DFT results

Compound	Symmetry	Case	Functional	Remark	Result
rhombohedral zinc silicon nitride (ZnSiN2)	R3m, No. 160	ε_biax = +1.6% in the (0001) plane	PBE+D3(BJ)	-	lowest zone-centre optic mode frequency (negative when imaginary) 166.3 cm^-1
Hg3S2Se	Cm	-	Stillinger-Weber (force field)	-	lowest zone-centre optic mode frequency (negative when imaginary) 47.97 cm^-1
cubic BaMgGe	F-43m, No. 216	-	vdW-DF-cx	-	lowest zone-centre optic mode frequency (negative when imaginary) 151.9 cm^-1
orthorhombic SnSiO4	Cmmm, No. 65	ε_biax = -1.5% in the (100) plane	MACE-MPA-0 (machine-learned potential)	-	lowest zone-centre optic mode frequency (negative when imaginary) 138.9 cm^-1
tetragonal PbZnH4	P4/mmm, No. 123	-	MACE-MPA-0 (machine-learned potential)	doubtful: it relaxed to a cell whose proportions differ from the given one's by over 8%	lowest zone-centre optic mode frequency (negative when imaginary) -637.2 cm^-1
hexagonal NaLaNi4Si2	P-6m2, No. 187	-	PET-OMat-S (machine-learned potential)	-	lowest zone-centre optic mode frequency (negative when imaginary) 47.84 cm^-1
Pb2GaTaN4	P4mm	-	MACE-MPA-0+D3(BJ) (machine-learned potential)	-	lowest zone-centre optic mode frequency (negative when imaginary) -151.0 cm^-1
hexagonal SrIn2P2	P63/mmc, No. 194	-	DFT-r2SCAN	-	lowest zone-centre optic mode frequency (negative when imaginary) 37.07 cm^-1
wurtzite zinc monoxide	-	+1% [0001] uniaxial strain	DFT-PBE	-	lowest zone-centre optic mode frequency (negative when imaginary) 92.66 cm^-1
Sr3SiSe	P3m1	-	MACE-MPA-0 (machine-learned potential)	-	lowest zone-centre optic mode frequency (negative when imaginary) 38.51 cm^-1
rhombohedral Zn7S4Se3	R3m, No. 160	-	Stillinger-Weber (force field)	-	lowest zone-centre optic mode frequency (negative when imaginary) 34.69 cm^-1
rhombohedral CuAlC2O6	R-3, No. 148	ε_biax = +0.75% in the (0001) plane	MACE-MPA-0 (machine-learned potential)	-	lowest zone-centre optic mode frequency (negative when imaginary) 82.46 cm^-1
tetragonal K2Ge2Cl3Br3	P-4m2, No. 115	-	PET-OMAD-S (machine-learned potential)	-	lowest zone-centre optic mode frequency (negative when imaginary) -118.2 cm^-1
SnGe	C2/m	+4.5% biaxial strain in the (010) plane, other dimensions held	DFT-PBEsol	-	lowest zone-centre optic mode frequency (negative when imaginary) 38.00 cm^-1
cubic perovskite caesium lead fluoride	-	-	WC	-	lowest zone-centre optic mode frequency (negative when imaginary) -61.15 cm^-1
TiSSe	-	2D slab	DFT-PBE	-	lowest zone-centre optic mode frequency (negative when imaginary) 114.5 cm^-1
SnTeO4	Cmmm	-	MACE-MPA-0+D3(BJ) (machine-learned potential)	-	lowest zone-centre optic mode frequency (negative when imaginary) -113.3 cm^-1
trigonal ScInGaN3	P3m1, No. 156	-	DFT-PBEsol	-	lowest zone-centre optic mode frequency (negative when imaginary) 110.2 cm^-1; direction-averaged optical dielectric constant 9.442; mean long-wavelength refractive index 3.073
monoclinic Li2CoGeO4	P2/m, No. 10	-	SevenNet-0 (machine-learned potential)	-	lowest zone-centre optic mode frequency (negative when imaginary) -61.25 cm^-1
monoclinic RuNiSi2	P21, No. 4	-1% [001] uniaxial strain	MACE-MPA-0 (machine-learned potential)	-	lowest zone-centre optic mode frequency (negative when imaginary) 106.3 cm^-1
tetragonal LaMnAg2	P4/mmm, No. 123	-	PET-OMat-S (machine-learned potential)	-	lowest zone-centre optic mode frequency (negative when imaginary) 81.74 cm^-1
orthorhombic Na2MgSe2	Ibam, No. 72	-2.4% [001] uniaxial strain	DFT-PBEsol	-	lowest zone-centre optic mode frequency (negative when imaginary) 60.33 cm^-1; direction-averaged optical dielectric constant 4.444; mean long-wavelength refractive index 2.108
YSc2N3	Cmcm	-	MACE-MPA-0 (machine-learned potential)	-	lowest zone-centre optic mode frequency (negative when imaginary) 91.91 cm^-1
cubic V2MnSi	Fm-3m, No. 225	-	MACE-MPA-0 (machine-learned potential)	-	lowest zone-centre optic mode frequency (negative when imaginary) -130.8 cm^-1